First-principles data

Au2InGaTe4 [I-42m] was studied in PET-OMat-S (machine-learned potential), where its V/N equals 32.9 Å³/atom.
Within HISS+SOC, ZnAgAu5 [P4/mmm] is found to have a calculated band gap of 0.00 eV.
Within r²SCAN, LaYCo2Ge2Si4 [Amm2] (remark: without LO-TO splitting) is found to have a highest Γ-point phonon frequency of 400 1/cm.
Within LDA, Ni2RhTa [P4/mmm] is found to have a V/N of 12.4 Å³/atom.
Within LDA, YWN3 [R3c] (at 2.5 GPa) is found to have a calculated band gap of 1.55 eV.
AuPt5 [P4/mmm] (+2.4% biaxial strain in the (001) plane) was studied in LDA (remark: without LO-TO splitting), where its highest Γ-point phonon frequency equals 199 1/cm.
PtCuAl [P-3m1] was studied in EAM (force field), where its lowest zone-center optical phonon frequency (negative if imaginary) equals 17.67 1/cm.
CuRhTi [C2/c] (+3% biaxial strain in the (010) plane) was studied in PBEsol (remark: without LO-TO splitting), where its highest Γ-point phonon frequency equals 267 1/cm.